Simulation summary

Compound	Symmetry	System	Theory	Remark	Substitution energy [eV]
Mn3Ag4Te8	R-3m	Cr-for-Mn substitution, substituted fraction x = 1/6	DFT (LDA)	doubtful: it includes the strain energy of another functional's geometry	1.2